Computed values

LaMg2Al9 in R-3m, rhombohedral | r²SCAN | bulk modulus K: 72 GPa
Ca3Zn8In in R3m, rhombohedral | r²SCAN | bulk modulus K: 56 GPa
BaCuGa6 in P4/mmm, tetragonal | r²SCAN | bulk modulus K: 65 GPa
La4Ni2Pd5 in P2/m, monoclinic | r²SCAN | bulk modulus K: 87 GPa